Calculated properties

Task: estimate the r²SCAN+rVV10 result for Cr4SeS5 [C2].
Answer: volume 17.4 Å³/atom

Q: What does DFT-r2SCAN give for SrCrTiO6 [P-1]?
A: The volume is 13.1 Å³/atom.

Q: What does DFT-HSE06 give for PbFe4O7 [P2_1/m]?
A: The volume is 13.0 Å³/atom.

Q: What does r²SCAN+U give for Mn2AlO2F3 [Cc]?
A: The volume is 10.9 Å³/atom.

Task: estimate the DFT-HSE06 result for MnAlZrO5 [P2_1/c].
Answer: volume 10.2 Å³/atom

Q: What does DFT-r2SCAN give for BePN2 [P21/c]?
A: The volume is 9.0 Å³/atom.

Q: What does DFT-r2SCAN give for SrMgSi2F12 [P-3]?
A: The volume is 12.1 Å³/atom.

Task: estimate the DFT-HSE06 result for Sr2YMn2FeO9 [P-3c1].
Answer: volume 11.0 Å³/atom

Task: estimate the DFT-r2SCAN result for Au4ZrO4 [C2].
Answer: volume 15.3 Å³/atom

Task: estimate the r²SCAN+rVV10 result for Bi2NiS5 [R-3m].
Answer: volume 24.1 Å³/atom

Task: estimate the r²SCAN+rVV10 result for Ag3InGeO5 [P-1].
Answer: volume 13.9 Å³/atom

Task: estimate the r²SCAN+rVV10 result for SrGe6 [R-3m].
Answer: volume 23.8 Å³/atom

Q: What does r²SCAN+rVV10 give for GaReI6 [P-1]?
A: The volume is 41.6 Å³/atom.

Task: estimate the DFT-r2SCAN result for TiCr2Ir3 [I41/amd].
Answer: volume 14.1 Å³/atom

Task: estimate the r²SCAN+U result for CaCu3Os4O12 [Im-3].
Answer: volume 10.5 Å³/atom

Task: estimate the r²SCANh result for LiGaTe2 [I-42d].
Answer: volume 30.7 Å³/atom